Computed values

r2SCAN run on Zr3Ir2Pd (space group Cmmm) finished: ωp = 4.79 eV, √⟨v_F²⟩ = 4.51 ×10⁵ m/s, resistivity–mean free path product (ρλ) = 10.6 ×10⁻¹⁶ Ω m², minimum plasma energy ħω_p = 4.00 eV, largest principal plasma frequency = 5.33 eV, best-axis ρλ = 8.25 ×10⁻¹⁶ Ω m²
r2SCAN run on Y2ScPdGa3Ge2 (space group Amm2) finished: yttrium 4d occupation number per atom = 2.2, mean energy of the filled yttrium 4d states measured from the Fermi level = -2.84 eV, scandium 3d occupation number per atom = 1.8, mean energy of the filled scandium 3d states measured from the Fermi level = -2.20 eV, palladium 4d occupation number per atom = 9.2, mean energy of the filled palladium 4d states measured from the Fermi level = -4.08 eV
r2SCAN run on BiSc4N2S (space group P-6m2) finished: ε′(633 nm) = -2.0, imaginary part of the dielectric constant at a wavelength of 633 nm = 8.4
r2SCAN shifted to the HSE06 gap run on MgZrNi2Bi2 (space group I-42d) finished: no(589 nm) = 4.69, refractive index along the c axis at 589 nm = 4.22